Calculated properties

We ran HSE06 on r2SCAN geometries on a Zn atom (bonded to 4 O; 3.64 Å from the defect) at an O vacancy holding one H (charge -1; as H on metal; the missing O was bonded to 4 Zn; nearest metals Zn at 1.3 Å, Zn at 1.7 Å, Zn at 1.7 Å, Zn at 2.8 Å and In at 3.3 Å) in In-Zn-O in the amorphous phase (In:Zn at. ratio 1:3) (remark: such values missed their lab check; a learned potential made the glass; it may ionize in a larger cell; metals trap two of the electrons, and in HSE06 such forms are almost never as stable as charge +1; includes a lasting rearrangement of the glass) and found that its QCC C_Q for Zn-67 is 28.7 MHz. When a Zn atom (bonded to 4 O at 1.92 to 2.08 Å) in amorphous In-Ga-Zn oxide (In:Ga:Zn = 4:1:1) (defect-free, quenched sample 3) is calculated with r2SCAN with semicore states (remark: such values missed their lab check; a learned potential made the glass), the QCC C_Q for Zn-67 is 24.5 MHz. When a Zn atom (bonded to 4 O; 2.95 Å from the defect) at an O vacancy (charge 0; the missing O was bonded to 4 Zn; nearest metals Zn at 1.7 Å, Zn at 1.9 Å, Zn at 2.1 Å, Zn at 2.8 Å and Zn at 2.9 Å) in In-Zn-O in the amorphous phase (In:Zn at. ratio 1:5) is calculated with HSE06 on r2SCAN geometries (remark: such values missed their lab check; a learned potential made the glass; it may ionize in a larger cell), the QCC C_Q for Zn-67 is 16.2 MHz. When a Zn atom (bonded to 4 O; 3.11 Å from the defect) at interstitial H (charge -1; as H on metal; nearest metals Zn at 1.6 Å, In at 2.1 Å, In at 2.3 Å, Zn at 2.6 Å and Zn at 3.1 Å) in In-Zn-O in the amorphous phase (In:Zn at. ratio 1:1) is calculated with HSE06 on r2SCAN geometries (remark: such values missed their lab check; a learned potential made the glass; usually not the lowest form at this charge; includes a lasting rearrangement of the glass), the QCC C_Q for Zn-67 is -26.1 MHz.